First-principles data

formula & symmetry & method & remark & n-type doping limit below the G0W0 CBM [eV] \\
\hline
SnSrI$_{4}$ & C2/m & r2SCAN+rVV10 for the defects, against the other code's G0W0 band edges & relaxed again to an a axis 7% shorter than its try's & 1.05 \\